Simulation summary

PET-OMat-S+D3(BJ) (machine-learned potential) gives ordered Na0.5Li0.5CuS [Imm2] a volume of 15 Å^3/atom.

evGW0@r²SCAN predicts that Ca2MgS3 [P-3m1] has a computed energy gap of 4.7 eV.

GGA-PBEsol gives ordered AgZnAl0.5In0.5Se3 [P1] a VRH shear modulus G of 19.40 GPa, a Hill Young's modulus E_H of 52.45 GPa, a highest Gamma-point phonon wavenumber of the calculated cell of 359.3 1/cm, an energy of mixing ΔE_mix (reference states: AgZnInSe3 and AgZnAlSe3, both in space group Cm) of 1.745 meV/atom, a Poisson's ratio from the Hill-averaged bulk and shear moduli of 0.352 and a longitudinal wave speed c_L in a polycrystal of 3.951 km s⁻¹.

GGA-PBEsol predicts that O4ScTa [I-4m2] has a volume of 13 Å^3/atom.

r²SCAN+SOC predicts that AlAuTe2 [I-42d] has a m_h* (harmonic average over directions) of 0.132 mₑ.

GGA-PBEsol predicts that ordered Mg0.75Cd0.25Se [P-43m] has a formation energy from the elements of -1.1 eV atom⁻¹.

PET-OMat-S (machine-learned potential) predicts that Hf3Sn [Pm-3n] has a lowest optical phonon frequency at Γ (imaginary shown as negative) of 68.02 1/cm.

Stillinger-Weber (force field) gives Se2TeZn3 [Imm2] (remark: without LO-TO splitting) a highest-frequency Γ mode without LO–TO splitting of 324 1/cm.

EAM (force field) gives FePdPtTa [I-4m2] (under biaxial strain of -2% in the (001) plane) (remark: doubtful: it relaxed to a cell whose proportions differ from the given one's by over 8%) a lowest optical phonon frequency at Γ (imaginary shown as negative) of 109.9 1/cm.

GFN1-xTB (tight binding) predicts that ordered Sn0.25Si0.75 [P-3m1] (ε_[0001] = +3%, uniaxial) has a volume of 24 Å^3/atom.

r²SCAN+D3(BJ)-ATM predicts that Cu2O2S2ScY [P4mm] has a m_h* (harmonic average over directions) of 0.879 mₑ.

Measurements on O2Sn (P42/mnm) find a band gap of 3.5 eV (n-type electrode). mBJ predicts that tetragonal rutile O2Sn has a computed lowest direct bandgap of 2.655 eV.

HSE06 predicts that Al2LiY3 [P4/mmm] has a lowest optical phonon frequency at Γ (imaginary shown as negative) of 85.06 1/cm.

r²SCAN+rVV10 gives BiSbSeTe2 [P2/m] (remark: doubtful: it includes the strain energy of another functional's geometry) a formation energy from the elements of -0.3 eV atom⁻¹.

r²SCAN predicts that Cl2I4K2Zr [C2/m] has a volume of 38 Å^3/atom.

r²SCAN gives CaCdS4Zn2 [Amm2] (ε_[100] = -0.75%, uniaxial) a lowest optical phonon frequency at Γ (imaginary shown as negative) of 47.26 1/cm, an ε_∞ (isotropic average) of 5.019 and a long-wavelength index of refraction (isotropic average) of 2.240.

HSE06 gives AuNiTe [F-43m] a formation energy from the elements of 0.0 eV atom⁻¹.

r²SCAN predicts that Zr2VIn [P4/mmm] (on the lattice of Zr2TaIn) (remark: doubtful) has a magnetic moment of 0.4 μB per atom.

HSE06 gives InPd3 [P63/mmc] a computed energy gap of 0.0 eV.

N12 predicts that ordered CdS0.5Se0.5 [I-42d] has a formation energy from the elements of -0.5 eV atom⁻¹.

LDA gives BaClO2Y [P4mm] a volume of 22 Å^3/atom.

PET-MAD-S 1.6 (machine-learned potential) gives Ca2SbF [Pmmn] a VRH shear modulus G of 24.38 GPa, a Hill Young's modulus E_H of 61.82 GPa, a Poisson's ratio from the Hill-averaged bulk and shear moduli of 0.268, a longitudinal wave speed c_L in a polycrystal of 4.622 km s⁻¹, a S-wave velocity of the polycrystalline material of 2.602 km s⁻¹ and a Debye temperature derived from elastic moduli of 292.9 K.

r²SCAN gives NbTaV [Imma] (+1.5% shear strain between [100] and [001]) a lowest optical phonon frequency at Γ (imaginary shown as negative) of 97.15 1/cm.

GGA-PBEsol predicts that Ag4CuIn3 [P-6m2] has a volume of 19 Å^3/atom.